Within WC, AlInSSe₂ (Cc) (remark: doubtful: it includes the strain energy of another functional's geometry) is found to have an enthalpy of mixing ΔH_mix from the Cc end members Al₂SSe₂ and In₂SSe₂ of 3.568 meV per atom.